1. F at the (20$\bar{2}$1)[1$\bar{2}$10] symmetric tilt grain boundary in hcp Ru, GB solute coverage = 1.39 atoms nm⁻²: RPBE (remark: the same calculation in r2SCAN missed its lab check) impurity segregation energy at its preferred segregation site, relative to its preferred site in bulk ruthenium (negative if bound) -1.53 eV